DFT results

C<sub>14</sub>H<sub>9</sub>ClN<sub>2</sub> in No. 4
functional: r²SCAN+rVV10
electron effective mass along the b axis: 5.1 mₑ
effective electron mass at 2° to the a direction: 23 mₑ

Mg<sub>2</sub>Ni<sub>2</sub>Ta<sub>2</sub>O<sub>9</sub> in No. 165
functional: r²SCAN+U
m<sub>e</sub>* (∥ ab): 14 mₑ
electron effective mass along c: 4.0 mₑ

C<sub>6</sub>H<sub>5</sub>N<sub>3</sub>O<sub>3</sub> in No. 14
functional: r²SCAN+rVV10
electron effective mass m<sub>e</sub>* at 19° to [10−1]: 7.0 mₑ
electron effective mass m<sub>e</sub>* at 2° to [101]: 16 mₑ
electron effective mass along the b axis: 24 mₑ

K<sub>3</sub>SbCl<sub>7</sub> in No. 8
functional: r²SCAN+rVV10
electron effective mass along the b axis: 10 mₑ
effective electron mass at 6° to the a direction: 15 mₑ
conduction-band effective mass at 6° from the normal to the (001) plane: 20 mₑ

Tl<sub>2</sub>Cu<sub>2</sub>Zr<sub>3</sub>S<sub>8</sub> in No. 12
functional: DFT-r2SCAN
electron effective mass along the b axis: 0.35 mₑ
conduction-band effective mass at 15° from the normal to the (001) plane: 2.5 mₑ
effective electron mass at 15° to the a direction: 4.3 mₑ

CsKNbCl<sub>6</sub> in No. 163
functional: r²SCAN+rVV10
m<sub>e</sub>* (∥ ab): 12 mₑ
electron effective mass along c: 12 mₑ

ordered Hg<sub>0.5</sub>Cd<sub>0.5</sub>Te in No. 122
functional: r²SCAN+rVV10
m<sub>e</sub>* (∥ ab): 0.041 mₑ
electron effective mass along c: 0.041 mₑ

BaSr2MnCl8 in P2/m
functional: r²SCAN+U+rVV10
electron effective mass along the b axis: 0.49 mₑ
effective electron mass at 4° to the a direction: 0.53 mₑ
conduction-band effective mass at 4° from the normal to the (001) plane: 0.65 mₑ

Ba<sub>2</sub>GaBiO in No. 11
functional: r²SCAN+rVV10
electron effective mass along the b axis: 0.11 mₑ
electron effective mass m<sub>e</sub>* at 9° to [10−1]: 0.19 mₑ
electron effective mass m<sub>e</sub>* at 12° to [101]: 0.89 mₑ

Zn2TiO4 in C2
functional: DFT-r2SCAN
electron effective mass m<sub>e</sub>* at 18° to [101]: 1.4 mₑ
electron effective mass m<sub>e</sub>* at 32° to [10−1]: 2.2 mₑ
electron effective mass along the b axis: 2.4 mₑ

Dy(IO<sub>3</sub>)<sub>3</sub>·2H<sub>2</sub>O in No. 2
functional: r²SCAN+rVV10
electron effective mass m<sub>e</sub>* at 3° to [1−10]: 1.1 mₑ
electron effective mass m<sub>e</sub>* at 16° to [111]: 2.0 mₑ
electron effective mass m<sub>e</sub>* at 5° to [11−1]: 7.2 mₑ

CsSmSe2 in R-3m
functional: r²SCAN+rVV10
m<sub>e</sub>* (∥ ab): 0.44 mₑ
electron effective mass along c: 0.59 mₑ

GaV<sub>2</sub>O<sub>6</sub> in No. 8
functional: r²SCAN+U
electron effective mass along the b axis: 1.2 mₑ
effective mass of electrons at an angle of 2° to the crystallographic c axis: 6.2 mₑ

Ag<sub>2</sub>MoO<sub>5</sub> in No. 15
functional: DFT-r2SCAN
effective electron mass at 18° to the a direction: 3.0 mₑ
conduction-band effective mass at 18° from the normal to the (001) plane: 7.7 mₑ
electron effective mass along the b axis: 10 mₑ

BaVMoO<sub>6</sub> in No. 5
functional: r²SCAN+U
effective electron mass at 5° to the a direction: 3.7 mₑ
electron effective mass along the b axis: 5.3 mₑ
conduction-band effective mass at 5° from the normal to the (001) plane: 23 mₑ

Ag<sub>7</sub>CoF<sub>12</sub> in No. 2
functional: r²SCAN+U
effective mass of electrons at an angle of 13° to the crystallographic c axis: 0.72 mₑ
conduction-band effective mass 24° off the ac-plane normal: 2.8 mₑ
m<sub>e</sub>* (⊥ bc): 32 mₑ

PrTa<sub>3</sub>O<sub>9</sub> in No. 11
functional: DFT-r2SCAN
electron effective mass along the b axis: 0.58 mₑ
electron effective mass m<sub>e</sub>* at 11° to [10−1]: 0.96 mₑ
m<sub>e</sub>* (22° from a*): 2.3 mₑ

ordered Cd<sub>0.2</sub>Zn<sub>0.8</sub>S in No. 156
functional: DFT-r2SCAN
m<sub>e</sub>* (∥ ab): 0.23 mₑ
electron effective mass along c: 0.46 mₑ

MgRhAsO<sub>6</sub> in No. 163
functional: DFT-r2SCAN
m<sub>e</sub>* (∥ ab): 3.2 mₑ

InAl<sub>2</sub>Cl<sub>8</sub> in No. 12
functional: r²SCAN+rVV10
electron effective mass along a: 8.4 mₑ
electron effective mass along the b axis: 39 mₑ

PdPaI<sub>6</sub> in No. 12
functional: r²SCAN+rVV10
electron effective mass along c: 0.27 mₑ
electron effective mass along the b axis: 10 mₑ

Ti<sub>2</sub>PS<sub>10</sub> in No. 18
functional: r²SCAN+rVV10
electron effective mass along a: 1.1 mₑ
electron effective mass along the b axis: 1.3 mₑ
electron effective mass along c: 20 mₑ

chlorine monofluoride (ClF) in No. 14
functional: r²SCAN+rVV10
electron effective mass along the b axis: 0.60 mₑ
m<sub>e</sub>* (⊥ bc): 0.86 mₑ
electron effective mass along c: 1.9 mₑ

hexagonal lanthanum trichloride in No. 176
functional: r²SCAN+rVV10
m<sub>e</sub>* (∥ ab): 38 mₑ
electron effective mass along c: 37 mₑ

PuTaO4 in P2/c
functional: DFT-r2SCAN
electron effective mass m<sub>e</sub>* at 16° to [101]: 5.2 mₑ
electron effective mass m<sub>e</sub>* at 18° to [10−1]: 18 mₑ
electron effective mass along the b axis: 38 mₑ

MgSnP<sub>2</sub>O<sub>7</sub> in No. 14
functional: DFT-r2SCAN
electron effective mass along the b axis: 1.6 mₑ
effective mass of electrons at an angle of 4° to the crystallographic c axis: 3.2 mₑ
m<sub>e</sub>* (4° from a*): 6.0 mₑ

SrGeAs<sub>2</sub> in No. 122
functional: r²SCAN+rVV10
m<sub>e</sub>* (∥ ab): 0.37 mₑ
electron effective mass along c: 0.45 mₑ

CsMnPO<sub>3</sub>F<sub>3</sub> in No. 20
functional: r²SCAN+U
electron effective mass along the b axis: 4.5 mₑ
electron effective mass along a: 6.2 mₑ

Ce<sub>6</sub>ZnSi<sub>2</sub>S<sub>14</sub> in No. 143
functional: DFT-r2SCAN
m<sub>e</sub>* (∥ ab): 18 mₑ
electron effective mass along c: 11 mₑ

KLuNiO3 in Cmcm
functional: r²SCAN+U
electron effective mass along a: 3.6 mₑ
electron effective mass along c: 19 mₑ
electron effective mass along the b axis: 21 mₑ

Cr2MoO8 in Cm
functional: r²SCAN+U+rVV10
electron effective mass along the b axis: 1.8 mₑ
electron effective mass along c: 5.8 mₑ

CsSrRhF6 in Imma
functional: DFT-r2SCAN
electron effective mass along a: 0.84 mₑ
electron effective mass along c: 6.7 mₑ
electron effective mass along the b axis: 10 mₑ